DFT results

| compound | symmetry | functional | remark | formation energy referenced to the P63/mmc phases of KHfCl3 and KHfBr3 [meV/atom] |
|---|---|---|---|---|
| K2Hf2Br5Cl | Amm2 | DFT (r2SCAN) | doubtful: the cell and its end members may not have kept one structure | -0.140 |